Compound; Space group; System; Functional; Remark; ΔP_min, lowest principal value of the transition-state elastic dipole tensor less the orientational average of the ground-state one (P > 0 for expansion) [eV]; Middle principal value of the elastic dipole difference between the transition state and the orientational average of the ground state, positive for expansion [eV]; Largest eigenvalue of ΔPij = Pij(saddle) − ⟨Pij(ground state)⟩ averaged over orientations (positive for lattice expansion) [eV]
4H-SiC; P63mc, #186; diffusion of interstitial aluminum, path: the lowest for long-range travel within one plane, charge +1; HSE06; "a rival form or path lies close; not checked against measurements"; -12.1; -4.1; 19.6
rhombohedral LaAlO3; R-3c, #167; diffusion of interstitial sodium, path: the lowest for long-range travel, charge +1; HSE06; "rough, as the host's stress is far from linear; not checked against measurements"; -11.2; -6.2; 24.5
zinc-blende InP; F-43m; Ge migration by the interstitial mechanism, path: the lowest for long-range travel, charge +2; HSE06; the same calculation in r2SCAN missed its lab check; -3.6; 3.9; 3.9
anatase TiO2; I41/amd, #141; diffusion of interstitial silicon, path: the lowest for long-range travel, charge +4; HSE06; not checked against measurements; -4.5; -2.4; -0.2
C54 TiSi2; Fddd; Al migration by the vacancy mechanism, path: the lowest for long-range travel within one plane, on Ti's site, paired with a vacancy of Ti; PBEsol; "a rival form or path lies close; not checked against measurements"; -2.1; 10.5; 16.0
ferroelectric orthorhombic HfO2; -; diffusion of interstitial copper, path: the lowest for long-range travel along one line, charge +1; HSE06; not checked against measurements; -4.3; 1.7; 15.8
Ru; -; diffusion of ruthenium-site rhenium via ruthenium vacancies, path: the lowest for long-range travel; PBEsol; "a rival form or path lies close; this method missed its lab check"; 0.8; 1.4; 14.2
sinoite (Si2N2O); -; diffusion of interstitial germanium, path: the lowest for long-range travel along one line, charge +2; PBEsol; not checked against measurements; -1.1; -1.0; 9.0